Computed values

compound, symmetry, method, result
La₆Co₂Cu, "Immm, orthorhombic", DFT-r2SCAN, V/N 27.4 Å^3/atom
Ca₃ScAl₈, "P3m1, trigonal", DFT-r2SCAN, CIE 1976 lightness 81; color coordinate a* -2; colour coordinate b* -1; chroma C* 2
SrMoN₃, "P1, triclinic", DFT-r2SCAN, CBM effective mass 1.20 m_e
SrCaMgGa, "F4̄3m, cubic", DFT-r2SCAN, average Bader volume per Sr atom 22.0 Å³; average Bader volume per Ca atom 17.1 Å³; average Bader volume per Mg atom 33.3 Å³; average Bader volume per Ga atom 45.6 Å³
La₂NiPt₃Si₄, "P4̄m2, tetragonal", DFT-r2SCAN, minimum nickel–silicon bond distance d_min 2.45 Å; minimum platinum–silicon bond distance d_min 2.45 Å; minimum lanthanum–silicon bond distance d_min 3.25 Å
PuZnAsO, R-3m, DFT-r2SCAN, E_form -1.83 eV atom⁻¹
LaYZn₂Ge₂, "P6₃/mmc, hexagonal", DFT-r2SCAN, minimum zinc–germanium bond distance d_min 2.52 Å; minimum yttrium–zinc bond distance d_min 2.92 Å; minimum lanthanum–germanium bond distance d_min 3.16 Å
C₂₂H₂₀N₆O₁₀Zn, "P1̄, triclinic", r2SCAN+rVV10 shifted to the HSE06 gap, threshold energy for direct absorption of 1 per micrometer 3.31 eV; calculated offset of the absorption onset above the band gap 0.42 eV; threshold energy for direct absorption of 10 per micrometer 3.33 eV; direct absorption coefficient at 589 nm 0.00 per μm; ideal solar cell efficiency for a 0.5 μm thick absorber with direct absorption only 1.9 %
ordered CeBr₂.₅Cl₀.₅, "Pm, monoclinic", r2SCAN+U, formation energy relative to the convex hull 4 meV atom⁻¹; volumetric mass density 4.87 g/cc
antiperovskite Co₃SnC, -, DFT-r2SCAN, calculated band gap with SOC 0.00 eV
BaBiPtO₆, "P312, trigonal", DFT-r2SCAN, log-log slope of magnetic moment versus volume 0.07; K 81.5 GPa
ZrTaP, "Pnma, orthorhombic", DFT-r2SCAN, abs(C_Q) for Ta 941 MHz; highest nuclear quadrupole resonance frequency of tantalum 201 MHz; principal EFG component V_zz at the P site 1.83 ×10²¹ V/m²; EFG asymmetry parameter η at the P site 0.71
Ra2MnF6, P-3m1, r2SCAN+U, Mn spin moment magnitude (with SOC) 4.25 μ_B
VCoNiZn, "F4̄3m, cubic", DFT-r2SCAN, ε_2^inter(3 eV) 26; ε_2^inter(5 eV) 5.6
TlNpSnCl₆, "P3̄1c, trigonal", r2SCAN+U, average Bader volume per Tl atom 34.5 Å³; average Bader volume per Np atom 21.6 Å³; average Bader volume per Sn atom 22.6 Å³; average Bader volume per Cl atom 36.4 Å³
Co2Mn3Ti(PO4)6, P1, r2SCAN+U, absolute difference between majority- and minority-spin VBM energies 0.05 eV; opposite-spin CBM relative to the overall CBM 0.82 eV